Computed values

reaction [Zn(H2O)6]²⁺ + C6H4N3⁻ ⇌ [Zn(C6H4N3)(H2O)5]⁺ + H2O in aqueous solution, ligand, in any protonation state: benzotriazole by ωB97M-V/C-PCM//B3LYP-D4 with no outer waters (remark: the same calculation in ωB97M-V/SMD missed its lab check) => log10 of the binding constant at 25 °C 8.7
a free-standing (010) film of 6 cation layers cut from monoclinic (P21/c) ZrO2, bare by one-shot HSE06 on r2SCAN+rVV10 orbitals and geometries (remark: not checked against measurements; the k-mesh can miss a band edge) => electron affinity (from the bulk band edge, mean of both faces) 3.50 eV
an isolated pair of neutral Be and Cd atoms, lowest electronic state found, the interaction energy over the bare nuclei's repulsion by scalar-relativistic r2SCAN (remark: not checked against measurements) => screening function (0.125 Å apart) 0.398, screening function (0.15 Å apart) 0.347, screening function (0.2 Å apart) 0.275, screening function (0.25 Å apart) 0.220, screening function (0.3 Å apart) 0.175, screening function (0.35 Å apart) 0.139
GdScO3 crystallized in a perovskite lattice, Pnma, cell relaxed at zero pressure, pseudocubic frame with a ≤ b ≤ c by PBEsol on r2SCAN+rVV10 geometries (remark: not checked against measurements) => mean Born effective charge of Gd along a 3.51 e, mean Born effective charge of Gd along b 4.05 e, mean Born effective charge of Gd along c 4.05 e, mean Born effective charge of Sc along a 3.94 e, mean Born effective charge of Sc along b 4.08 e, mean Born effective charge of Sc along c 4.08 e
(110) surface of ZnF2, ligand transfer F* + Al(CH3)3 → CH3* + AlF(CH3)2, which hands CH3 to a top Zn atom (originally bonded to 5 F), in-plane supercell area: 1.65 nm2 by rev-vdW-DF2//r2SCAN+rVV10 (remark: r2SCAN+rVV10 missed its lab check on barriers; a lower path may exist; no saddle was found; the barrier may be largely the molecule's release from another site) => activation barrier (from the adsorbed state) 1.34 eV
gas-phase reaction Hf(vinyl)Cl3 → HfHCl3 + C2H2 by ωB97M(2)//PBE0-D3(BJ) (remark: not checked against measurements; the saddle lies below the separated products) => activation enthalpy at 298 K (one step) 169.7 kJ/mol
α-cristobalite SiO2(101) with 4.9 single silanols per nm², band of the bend of CH bonded to two C and Ru (mixed with the C-C stretch of CH bonded to two C and Ru; umbrella of CH3 bonded to C; the highest in wavenumber of 5 such; 2 modes per cell) at the reacting site after the step O-H* + Ru(EtCp)(dmpd) → O-Ru(EtCp)* + Hdmpd (dmpd = 2,4-dimethylpentadienyl), 1.6 nm² cell by rev-vdW-DF2 (remark: not checked against measurements; the product may have lower forms) => infrared intensity (per cell, field normal to the surface) 1.4 km/mol
regular O atom (as a self-trapping site) near the interface of amorphous HfO2 on amorphous In3GaZn2O8, 5.3 Å into the amorphous HfO2 from interface 2, at a site bonded to 2 Hf, Fermi level at the VBM of amorphous In3GaZn2O8 by HISS (remark: one site in one model; not checked against measurements) => formation energy from the neutral site as built (charge 0) 0.00 eV
a-InZnO (In:Zn = 1:3), O atom (bonded to 1 In and 3 Zn; 3.44 Å from the defect) at interstitial H (charge -1; as a hydroxyl; nearest metals Zn at 2.2 Å, Zn at 2.3 Å, Zn at 2.4 Å, Zn at 2.6 Å and In at 2.8 Å) by LAK on r2SCAN geometries (remark: such values missed their lab check; a learned potential made the glass; it may ionize in a larger cell; metals trap two of the electrons, and in HSE06 such forms are almost never as stable as charge +1) => quadrupole coupling C_Q of ¹⁷O 2.34 MHz
amorphous In-Ga-Zn-O (In:Ga:Zn = 10:1:1), O atom (bonded to 3 In and 1 Zn; 3.13 Å from the defect) at an O vacancy holding one H (charge -1; as H on metal; the missing O was bonded to 3 In and 1 Zn; nearest metals In at 1.7 Å, In at 2.0 Å, In at 2.3 Å, In at 3.5 Å and In at 3.9 Å) by r2SCAN (remark: such values missed their lab check; a learned potential made the glass; it may ionize in a larger cell; metals trap two of the electrons, and in HSE06 such forms are almost never as stable as charge +1; the sign means little, as η is near 1) => quadrupole coupling C_Q of ¹⁷O -2.30 MHz, field-gradient asymmetry η 0.99
Si-Si bond oxidation by H2O2 in water (silicon cluster model SiF3-SiH3), 3 additional explicit water molecules, 1 M etchant, stepwise oxidation by DLPNO-CCSD(T)/CBS//B3LYP-D4 plus ωB97M-V/SMD solvation (remark: this method missed its lab check) => Gibbs energy barrier at 25 °C (largest rise from the reactants or any minimum reached first) 65.4 kJ/mol, log10 of the Eyring rate per bond in s⁻¹ (25 °C, 1 mol/L of etchant) 1.3
gaseous Si(SiMe3)Cl3⁻, doublet, anion of: trichloro(trimethylsilyl)silane by ωB97X-D3(BJ) => Hirshfeld charge on the central Si atom 0.07 e, Hirshfeld charge on the trimethylsilyl ligand -0.18 e, least positive Hirshfeld charge on one Cl atom -0.33 e, most positive Hirshfeld charge on one Cl atom -0.23 e, Hirshfeld spin population on the central Si atom 0.56, Hirshfeld spin population on the trimethylsilyl ligand 0.07
one W atom on free-standing pristine monolayer 1H-MoS2, at 6% biaxial tension, at the transition state for passing through by r2SCAN+rVV10 => distance from the sheet's mid-plane 1.45 Å, Bader charge of W 0.93 e, Hirshfeld moment of W 0.24 μB, net spin moment 2 μB, shortest W-S distance 2.27 Å, shortest W-Mo distance 2.60 Å
gas-phase reaction SiMe4 → SiMe3 + Me by a collision-limit estimate on ωB97M(2)//PBE0-D3(BJ) (remark: not checked against measurements) => log10 of an upper bound on the high-pressure rate constant in s⁻¹ (200 °C) -24.2, log10 of an upper bound on the high-pressure rate constant in s⁻¹ (300 °C) -16.7, log10 of an upper bound on the high-pressure rate constant in s⁻¹ (400 °C) -11.4
4H-SiC(0001), with one H on each top Si atom, after replacing 1.0 H per nm² by F, 0.98 nm² cell by r2SCAN+rVV10 (remark: on the hexagonally stacked one of this polytype's two terraces) => mean Bader charge before the modification (surface Si bonded to 1 F of the added atoms) 2.87 e, mean Bader charge after the modification (surface Si bonded to 1 F of the added atoms) 3.05 e, mean length of the intact back bonds to C before the modification (surface Si bonded to 1 F of the added atoms) 1.879 Å, mean length of the intact back bonds to C after the modification (surface Si bonded to 1 F of the added atoms) 1.864 Å
(benzene)(1,3-cyclohexadiene)ruthenium adsorbed on hydroxylated α-Al2O3(0001), with 15.3 bridging OH per nm², molecular adsorption, coverage 0.73 nm⁻² by ωB97M-V//r2SCAN+rVV10 (remark: not checked against measurements) => adsorption energy (negative if bound) -0.94 eV